[r2SCAN meta-GGA] Ca2 Co1 Ga4 Ge2 in I4/mmm, No. 139: 11 component of the elastic stiffness tensor in Voigt notation = 129 GPa, 12 component of the elastic stiffness tensor in Voigt notation = 48.0 GPa, 13 component of the elastic stiffness tensor in Voigt notation = 42.4 GPa, 33 component of the elastic stiffness tensor in Voigt notation = 113 GPa, 44 component of the elastic stiffness tensor in Voigt notation = 36.5 GPa, 66 component of the elastic stiffness tensor in Voigt notation = 53.0 GPa
[r²SCAN+rVV10] Y6AsTe3Se2 in C2/m: 11 component of the elastic stiffness tensor in Voigt notation = 124 GPa, 12 component of the elastic stiffness tensor in Voigt notation = 41.4 GPa, 13 component of the elastic stiffness tensor in Voigt notation = 54.8 GPa, 22 component of the elastic stiffness tensor in Voigt notation = 125 GPa, 23 component of the elastic stiffness tensor in Voigt notation = 55.8 GPa, 33 component of the elastic stiffness tensor in Voigt notation = 114 GPa
[r²SCAN+rVV10] Ba4 P4 Ti1 in P4₂/nmc, No. 137: 11 component of the elastic stiffness tensor in Voigt notation = 63.3 GPa, 12 component of the elastic stiffness tensor in Voigt notation = 39.9 GPa, 13 component of the elastic stiffness tensor in Voigt notation = 30.2 GPa, 33 component of the elastic stiffness tensor in Voigt notation = 70.5 GPa, 44 component of the elastic stiffness tensor in Voigt notation = 17.1 GPa, 66 component of the elastic stiffness tensor in Voigt notation = 33.0 GPa
[r²SCAN+rVV10] C₂₂H₃₂N₂NiO₁₀ in P1, No. 1: 11 component of the elastic stiffness tensor in Voigt notation = 42.4 GPa, 12 component of the elastic stiffness tensor in Voigt notation = 14.6 GPa, 13 component of the elastic stiffness tensor in Voigt notation = 20.4 GPa, 22 component of the elastic stiffness tensor in Voigt notation = 21.3 GPa, 23 component of the elastic stiffness tensor in Voigt notation = 13.9 GPa, 33 component of the elastic stiffness tensor in Voigt notation = 41.2 GPa
[r2SCAN meta-GGA] Ag1 Mg4 Y5 in P4/mmm, No. 123: 11 component of the elastic stiffness tensor in Voigt notation = 67.0 GPa, 12 component of the elastic stiffness tensor in Voigt notation = 38.2 GPa, 13 component of the elastic stiffness tensor in Voigt notation = 39.4 GPa, 33 component of the elastic stiffness tensor in Voigt notation = 60.7 GPa, 44 component of the elastic stiffness tensor in Voigt notation = 38.8 GPa, 66 component of the elastic stiffness tensor in Voigt notation = 40.1 GPa
[r2SCAN meta-GGA] Mg4In7Al in P-3m1: 11 component of the elastic stiffness tensor in Voigt notation = 56.2 GPa, 12 component of the elastic stiffness tensor in Voigt notation = 34.4 GPa, 13 component of the elastic stiffness tensor in Voigt notation = 45.0 GPa, 33 component of the elastic stiffness tensor in Voigt notation = 66.4 GPa, 44 component of the elastic stiffness tensor in Voigt notation = 19.3 GPa, 14 component of the elastic stiffness tensor in Voigt notation = -0.5 GPa
[r²SCAN+rVV10] C₇H₁₃NO₂ in P-1, No. 2: 24 component of the elastic stiffness tensor in Voigt notation = -3.0 GPa, 25 component of the elastic stiffness tensor in Voigt notation = -0.1 GPa, 26 component of the elastic stiffness tensor in Voigt notation = -6.0 GPa, 34 component of the elastic stiffness tensor in Voigt notation = -5.0 GPa, 35 component of the elastic stiffness tensor in Voigt notation = -3.4 GPa, 36 component of the elastic stiffness tensor in Voigt notation = -2.4 GPa
[r2SCAN meta-GGA] As4 Fe1 Ir1 in P2/m, No. 10: 11 component of the elastic stiffness tensor in Voigt notation = 308 GPa, 12 component of the elastic stiffness tensor in Voigt notation = 122 GPa, 13 component of the elastic stiffness tensor in Voigt notation = 78.8 GPa, 22 component of the elastic stiffness tensor in Voigt notation = 188 GPa, 23 component of the elastic stiffness tensor in Voigt notation = 50.6 GPa, 33 component of the elastic stiffness tensor in Voigt notation = 379 GPa